Calculated properties

dried amorphous SiO2, with strained, exposed Si and 1.4 free OH per nm², reaction SiCl4 → SiCl3* + Cl* (opening one of the surface's Si-O bonds), 1.45 nm² cell, gas at 10 Pa; transition-state theory on r2SCAN+rVV10 (remark: this method missed its lab check on sticking probabilities; one patch of a glass that a learned potential made; the slab has a lower form); Arrhenius activation energy of the reaction from the adsorbed state (250 °C): 0.64 eV; log10 of the prefactor of the reaction from the adsorbed state in s⁻¹ (250 °C): 11.7; log10 of the rate constant of the reaction from the adsorbed state in s⁻¹ (250 °C): 5.6; log10 of the reverse rate constant in s⁻¹ (250 °C): -1.8; log10 of the forward rate per site in s⁻¹, ignoring the reverse reaction (250 °C): -1.7